## ZnGaAsS in R3m
DFT-r2SCAN results
position of the strongest Raman peak: 202 1/cm
percentage of the total Raman spectral area in the strongest line: 33
Raman efficiency dS/dΩ of the most intense line: 530 ×10⁻⁹ per cm per sr
Raman efficiency summed over all modes: 1600 ×10⁻⁹ per cm per sr
mean optical dielectric constant: 7.95

## rhombohedral rubidium hexafluoroarsenate(V) (RbAsF₆) in R3̄, no. 148
DFT-r2SCAN results
gravimetric heat capacity at constant volume (298 K): 0.577 kJ/(kg K)

## BaSrPdO3 in C2/m
DFT-HSE06 results
optical permittivity ε_opt: 4.68
refraction index: 2.16
birefringence δ: 0.234
below-gap reflectance: 0.135
electronic polarizability volume: 12.8 Å³ per formula unit

## monoclinic lanthanum monosilicate (La₂SiO₅) in C2/c, no. 15
DFT-r2SCAN results
electron Fröhlich coupling constant: 3.26
electron polaron binding energy Ep: 194 meV
polaron effective mass m*p (electron): 1.7 m₀
hole Fröhlich coupling constant: 6.21
⟨ħω_LO⟩: 57 meV